{"formula": "Ca2CdAuZn4", "sg": "Pm", "xc": "AM05", "remark": "doubtful: it includes the strain energy of another functional's geometry", "energy of mixing from CaAuZn2 and CaCdZn2 in the Cmcm structure [meV/atom]": 9.462}